Calculated properties

ωB97M-V//ωB97X-D3(BJ) run on gaseous WF3Cl⁻, anion of: chlorotrifluorotungsten finished: multiplicity of the most stable spin state = 2
DFT-HSE06 run on zinc-blende GaAs (space group F-43m), Sn_As, lowest formation energy configuration for each q finished: trace of the relaxation volume tensor for q = -1, EF at the VBM = 12.9 Å3, relaxation volume at charge -1, Fermi level at the bottom of the conduction band = -5.9 Å3, strain derivative of the defect formation energy, dE_f/dε, for biaxial tension in the (001) plane, q = -1, EF at the VBM = -67 meV/%, rate of change of formation energy with axial tensile strain, stress applied along [110] only, charge -1, electron chemical potential at the valence band maximum = -33 meV/%
ωB97M-V without VV10//ωB97X-D3(BJ) run on gaseous GeCp(OH), name: (cyclopentadienyl)(hydroxo)germanium finished: magnitude of the dipole moment = 1.22 D
DD-PBE0 run on single Cl-for-O substitution in a low-density model of amorphous InGaZnO4 at 5.24 g/cm³ (remark: a learned potential made the glass; not checked against measurements; some of its traps are shallow in r2SCAN, and may ionise in a larger cell) finished: spread (1σ) of the +1/-1 defect transition level over sites = 0.22 eV
DFT-r2SCAN run on non-crystalline In–Ga–Zn oxide with [In]:[Ga]:[Zn] = 2:1:2, O atom (bonded to 2 In, 1 Ga and 1 Zn; 2.77 Å from the defect) at interstitial H (charge -1; as H on metal; nearest metals Zn at 1.7 Å, Zn at 1.7 Å, In at 2.7 Å, In at 3.2 Å and Zn at 3.4 Å) (remark: not checked against measurements; a learned potential made the glass; usually not the lowest form at this charge; without the cell's charged background, about 0.2 eV higher per unit of positive charge; with the core hole its sign may differ) finished: O 1s XPS binding energy shift (initial-state approximation) referenced to the mean of all O sites in the defect-free film = -0.36 eV, defect-induced initial-state shift in the O 1s binding energy of the same atom = -0.30 eV
transition-state theory on optB88-vdW//r2SCAN+rVV10 run on clean Cu(111) surface, (cyclopentadienyl)tris(dimethylamido)hafnium adsorbed on a full inhibitor layer of butanethiol (bound by BuSH → C4H9S* + ½ H2; 6.1 per nm²), less one molecule per cell,, supercell area 1.48 nm², p_gas = 10 Pa (remark: not checked against measurements; with estimated vibrations) finished: log10 θeq of the intact molecule at 250 °C, neglecting reactions = -6.4
r2SCAN+rVV10 run on hydroxylated m-HfO2(-111) with terminal and bridging OH coverages of 2.3 and 2.3 nm⁻², Al atom (bonded to O and 2 C, and to 2 O of the surface) of intact adsorbed AlMe2(OiPr), areal coverage of 0.76 per square nanometer finished: r(Al-O) = 1.88 angstrom, d_min(Al–C) = 2.01 angstrom, longest Al–C bond length = 2.08 angstrom, d_min(Al_ads–O_surf) = 1.88 angstrom, distance from Al to the farthest surface O atom bonded to it = 1.97 angstrom, height along the surface normal, measured from the adsorbate-free slab's topmost heavy atom = 0.6 angstrom
ωB97M-V//ωB97X-D3(BJ) run on I⁻ formation via the gas-phase ion-pair process TaI + e → I⁻ + Ta⁺ + e (remark: not checked against measurements; a ground state's spin is unsure; an atom's spin-orbit lowering may be too small) finished: thermodynamic threshold (T = 0 K) = 6.96 eV
transition-state theory on rev-vdW-DF2//r2SCAN+rVV10 (no better than guessing on published processes) run on clean Ru(0001) vs. amorphous HfO2 with 6.7 OH/nm², initial uptake of (cyclopentadienyl)tris(dimethylamido)hafnium after the inhibitor acetylacetone (enol) (100 Pa; a full layer wherever it stays), precursor supplied at 10 Pa (remark: this method missed its lab check on sticking probabilities; first steps on ideal surfaces, not a film's selectivity; one patch of a glass that a learned potential made; this approach missed its lab check on selectivity; uptake on HfO2 is rough) finished: log10 of the uptake rate ratio of Ru(0001) to HfO2 at 150 °C = 21.6, log10 of the uptake rate ratio of Ru(0001) to HfO2 at 250 °C = 17.5
a collision-limit estimate on ωB97M(2)//PBE0-D3(BJ) run on gas-phase reaction GaMe2(NHtBu) → GaMe2 + NHtBu (remark: not checked against measurements) finished: log10 of the upper limit to the high-pressure-limit rate constant (s⁻¹) at 200 °C = -21.0, log10 of the upper limit to the high-pressure-limit rate constant (s⁻¹) at 300 °C = -13.8, log10 of the upper limit to the high-pressure-limit rate constant (s⁻¹) at 400 °C = -8.8
transition-state theory on r2SCAN+rVV10 run on amorphous WO3 with 4.1 OH per nm² (a model of tungsten's native oxide), reaction O-H* + Ru(tmm)(CO)3 → O-Ru(CO)3(tmm·H)* (Ru(tmm)(CO)3 = tricarbonyl(trimethylenemethane)ruthenium) at a full inhibitor layer of butylphosphonic acid (bound by BuPO3H2 + OH* → PC4H10O3* + H2O; 1.4 per nm²), 1.46 nm² cell, gas at 10 Pa (remark: not checked against measurements; one patch of a glass that a learned potential made; the product can fall back, so it assumes a further step that takes 1 s; with estimated vibrations) finished: log10 of net reaction events per site per second at 150 °C, disregarding competing reactions = -3.4, log10 of net reaction events per site per second at 250 °C, disregarding competing reactions = -5.4, log10 of net reaction events per site per second at 350 °C, disregarding competing reactions = -6.8
DFT-r2SCAN run on Si3Ge:P (host space group P-4m2, [P] = 2.5×10²⁰ cm⁻³, 2.08% of Ge sites), chemically ordered alloy, periodic neutral impurities, r2SCAN lattice of the undoped host, spin-orbit coupling neglected (remark: the same calculation in HSE06 missed its lab check) finished: free-carrier optical mass for light polarised along c (rigid-band host, equal electron concentration) = 0.328 mₑ, in-plane (⊥ c) electron optical mass for the rigid-band host at equal carrier concentration = 0.521 mₑ
r2SCAN ΔSCF on HSE06 geometries run on SiO2 on the polar planes of SiC (4H polytype, model 4), added O atom (bonded to 1 H at 0.96 Å and 1 C at 1.40 Å with an angle of 110°; 0.5 Å into the amorphous SiO2 from the interface at the Si face (0001) of 4H-SiC) at a C dangling bond (backed by three C, a C on a Si site of the top layer) with added OH (charge 0; 0.2 Å into the amorphous SiO2 from the interface at the Si face (0001) of 4H-SiC) in a stack (remark: atoms' shifts narrowly missed their lab check; one small model of the interface) finished: O 1s BE shift (reference: mean peak position inside the amorphous SiO2, defect absent) = -0.36 eV
r2SCAN with semicore states run on non-crystalline In–Ga–Zn oxide with [In]:[Ga]:[Zn] = 2:2:1, Ga atom (bonded to 4 O at 1.83 to 1.93 Å), pristine, quenched model 8 (remark: such values missed their lab check; a learned potential made the glass) finished: NQCC C_Q for Ga-71 = 13.4 MHz
scalar-relativistic Hartree-Fock run on an isolated pair of neutral Sr and Tl atoms, lowest electronic state found, relative to the separate atoms (remark: not checked against measurements; lacks spin-orbit coupling, which matters here) finished: interaction energy at a separation of 3 Å = 0.134 eV
HSE06 on r2SCAN geometries run on heavily aluminum-doped 3C-SiC (F-43m) with 1.56% silicon-site substitution (7.6×10²⁰ cm⁻³), periodic dopants in charge state q = 0, undoped lattice parameters from r2SCAN, w/o SOC (remark: not checked against measurements) finished: root-mean-square matrix element for hole scattering by dopants, multiplied by the cell volume, at wavevector transfer 0.62 Å⁻¹ and 0.14 eV from the band edge = 22 eV Å³
a collision-limit estimate on ωB97M-V//PBE0-D3(BJ) run on gas-phase reaction GeMe3(OPh) → GeMe3 + OPh (remark: not checked against measurements) finished: log10 of the upper limit to the high-pressure-limit rate constant (s⁻¹) at 200 °C = -16.8, log10 of the upper limit to the high-pressure-limit rate constant (s⁻¹) at 300 °C = -10.5, log10 of the upper limit to the high-pressure-limit rate constant (s⁻¹) at 400 °C = -6.0
r2SCAN on RPBE geometries run on Co (space group P63/mmc), Ge replacing Co at the 1/3⟨11-20⟩(0001) edge dislocation, b = 1/3⟨11-20⟩, ξ ∥ ⟨1-100⟩, gliding on (0001), periodic images of the defect 8.7 Å apart along the line (remark: this method missed its lab check in other metals; this method wrongly puts fcc cobalt below hcp) finished: binding energy to the dislocation (positive = attractive) = -0.10 eV
DFT-PBEsol run on perovskite modification of PbTiO3, P4mm, stress-free, axes apc ≤ bpc ≤ cpc (remark: the same calculation in PBEsol on the r2SCAN+rVV10 structure missed its lab check; functionals give different forms of the perovskite cell) finished: electronic contribution to the permittivity along a = 7.18, optical dielectric constant along the b axis = 7.18, ε∞ along c = 6.62
r2SCAN+rVV10 run on shorted metal-insulator-metal capacitor with MoSi2(110) electrodes and a wurtzite AlN(0001) dielectric, 8 cation planes thick, tetragonal MoSi2 strained to fit the film, abrupt single-domain model, polarized from bottom to top, with one N moved from the film's outermost layer into the electrode at the top interface, one per 75 Å², neutral cell (remark: not checked against measurements; an electrode reconstructed; includes the electrode's rearranging) finished: N transfer energy from the film into the electrode = 4.85 eV
transition-state theory on ωB97M-V//r2SCAN+rVV10 run on SiOCH model surface of methylated a-SiO2 (2.8 Si-CH3/nm², 1.4 OH/nm²), reaction Ru(tmm)(CO)3 → Ru(tmm)(CO)2* + CO (Ru(tmm)(CO)3 = tricarbonyl(trimethylenemethane)ruthenium) at a full inhibitor layer of benzoic acid (bound by PhCOOH + OH* → C7H5O2* + H2O; 0.7 per nm²), supercell area 1.45 nm², p_gas = 10 Pa (remark: not checked against measurements; one patch of a glass that a learned potential made; the slab may have a lower form; with estimated vibrations) finished: log10 of net reaction events per site per second at 150 °C, disregarding competing reactions = -12.0, log10 of net reaction events per site per second at 250 °C, disregarding competing reactions = -9.8, log10 of net reaction events per site per second at 350 °C, disregarding competing reactions = -8.3
r2SCAN+rVV10//rev-vdW-DF2 run on elementary step cyclo[CH2CH2CH2CH2CH2CH]* ⟶ cyclo[CH2CH2CH2CH2CHCH]* + H* on the Si-terminated (111) facet of TiSi2 in the C54 structure (remark: the same calculation in rev-vdW-DF2 missed its lab check) finished: forward activation barrier from the adsorbed reactant = 1.49 eV
LAK on r2SCAN geometries run on amorphous GaZnO_x (Ga/Zn = 1/1), Ga atom (neighbours O at 1.83, 1.84 and 1.96 Å; nearest metal Zn at 3.01 Å; 1.69 Å from the defect) with the most spin in its sphere at an O vacancy (charge +1; the missing O was bonded to 1 Ga and 2 Zn; nearest metals Ga at 1.7 Å, Zn at 2.0 Å, Zn at 2.1 Å, Zn at 2.9 Å and Zn at 3.8 Å) (remark: not checked against measurements; a learned potential made the glass; the isotropic part lacks core polarization; this form is never the stable one in HSE06) finished: isotropic hyperfine parameter for ⁶⁹Ga = 2314 MHz, principal value of A(⁶⁹Ga) with the smallest magnitude = 2237 MHz, principal value of A(⁶⁹Ga) with the second-largest magnitude = 2238 MHz, ⁶⁹Ga hyperfine principal value (largest in magnitude) = 2466 MHz
r2SCAN+rVV10 run on Pt on Mo's site beside an adatom of H in free-standing monolayer 2H-MoS2 (remark: not checked against measurements) finished: formation energy when neutral (from fcc Pt, H2 gas and bcc Mo) = 4.41 eV